crystal & space group & theory & result \\
\hline
MgCu6Al8 & R-3 & r²SCAN & imaginary part of the dielectric constant due to interband transitions at 3 eV 29; imaginary part of the dielectric constant due to interband transitions at 5 eV 4.6 \\
Y6ZnAl5 & Cmmm & r²SCAN & imaginary part of the dielectric constant due to interband transitions at 0.5 eV 4.3; imaginary part of the dielectric constant due to interband transitions at 0.75 eV 4.8; imaginary part of the dielectric constant due to interband transitions at 1 eV 10; imaginary part of the dielectric constant due to interband transitions at 1.25 eV 23; imaginary part of the dielectric constant due to interband transitions at 1.5 eV 42; imaginary part of the dielectric constant due to interband transitions at 2 eV 30 \\
Hf4NbN5 & I4/m & r²SCAN & imaginary part of the dielectric constant due to interband transitions at 3 eV 2.8; imaginary part of the dielectric constant due to interband transitions at 5 eV 3.0 \\
Cu4Au4Ge & I4/mmm & r²SCAN & imaginary part of the dielectric constant due to interband transitions at 3 eV 7.8; imaginary part of the dielectric constant due to interband transitions at 5 eV 5.1 \\